DFT results

## amorphous SiO₂ surface carrying 4.1 × 10¹⁴ OH/cm², band of the Si-H stretch of SiH bonded to two Cl and O (one mode per cell) at the reacting site before the step O-SiHCl2* + H2O → O-SiHCl(OH)* + HCl (earlier: SiHCl3 binds at O-H and loses Cl as HCl), 1.5 nm² cell
r²SCAN+rVV10 results
remark: one small patch, and a learned potential made the glass
bond length averaged over the stretching bonds: 1.462 angstrom
Cartesian interatomic force constant along the bond: 18.8 eV/Å²

## Si(100)-(2×1), with one OH and one H on each dimer, and every OH on the same side of the row, band of the Si-O stretch of O bonded to Hf and Si (mixed with the Hf-O stretch of O bonded to Hf and Si; one mode per cell) at the reacting site after the step O-H* + HfCl4 → O-HfCl3* + HCl, 1.2 nm² cell
PBEsol results
remark: the product may have lower forms
bond length averaged over the stretching bonds: 1.660 angstrom